Simulation summary

Formula  System  Theory  Remark  Binding energy (positive if bound) relative to interstitial H 4.8 Å into the amorphous Al2O3 (Fermi level at mid-gap of monolayer WSe2) [eV]  Binding energy (positive if bound) relative to interstitial H 4.8 Å into the amorphous Al2O3 (Fermi level at the CBM of monolayer WSe2) [eV]
H-decorated V_O near the interface between amorphous Al$_{2}$O$_{3}$ and monolayer WSe$_{2}$  1.7 Å into the amorphous Al2O3 from interface 1  HSE06+D3(BJ)  one site in one model; not checked against measurements  0.59  0.20